Calculated properties

r2SCAN meta-GGA run on (211) MnU surface in Fd-3m, No. 227 finished: E_surf = 2.11 J/m2
GGA-PBEsol run on (10-11) CrNbGe surface in P-62m, No. 189, no spin finished: E_surf = 2.58 J/m2
r2SCAN meta-GGA run on (101) CuCo2Ge2 surface in Pnma, No. 62 finished: E_surf = 1.30 J/m2
r2SCAN meta-GGA run on MgPt3Ga3 in R3m, (01-18) surface finished: E_surf = 1.10 J/m2
GGA-PBEsol run on (20-21) In9Co2Sr surface in P6/mmm, No. 191, no spin finished: E_surf = 0.75 J/m2
r2SCAN meta-GGA run on (211) Co2N surface in Pnnm, No. 58 finished: E_surf = 1.35 J/m2
r2SCAN meta-GGA run on (101) GaAuSr surface in Pnma, No. 62 finished: E_surf = 0.56 J/m2
r2SCAN+rVV10 run on (110) Bi2SnSr2 surface in Immm, No. 71 finished: E_surf = 0.58 J/m2